Calculations on thermal ALD of TiSi2 on Si-terminated C54-TiSi2(111) from Ti(N(CH3)2)2Cl2, then SiH4 (doses: 10 Pa for 2 s then 100 Pa for 10 s, with 5 s purges) with a mean-field microkinetic model on rev-vdW-DF2 (worse than guessing on published processes) (remark: this model missed its lab check; growth from the precursor alone may be false; the model has no sink for the precursor's carbon, so any that stays limits growth; some by-products' volatility is assumed; saturation is unsure, as dense layers rebuild the surface; no growth of TiSi2, with solid SiC favoured; that may be false, as this functional puts deposition too far uphill; the precursor alone deposits more if its residues can form a compound) yield a net growth per cycle of silicon at a deposition temperature of 300 °C of 0.00 atoms/nm², a net growth per cycle of titanium at a deposition temperature of 300 °C of 0.00 atoms/nm², a net growth per cycle of silicon at a deposition temperature of 400 °C of 0.0074 atoms/nm² and a net growth per cycle of titanium at a deposition temperature of 400 °C of 0.00 atoms/nm².
Calculations on thermal ALD, film: Ti5Si3, starting surface: Ti5Si3(0001), mixed Si/Ti termination, pulse sequence: TiI4, Si3H8 (doses: 10 Pa for 2 s then 100 Pa for 10 s, with 5 s purges) with a mean-field microkinetic model on RPBE//rev-vdW-DF2 (worse than guessing on published processes) (remark: this model missed its lab check; some by-products' volatility is assumed; self-limited growth, off the film's composition) yield a net growth per cycle of silicon at a deposition temperature of 200 °C of 1.2 atoms/nm² and a net growth per cycle of titanium at a deposition temperature of 200 °C of 0.59 atoms/nm².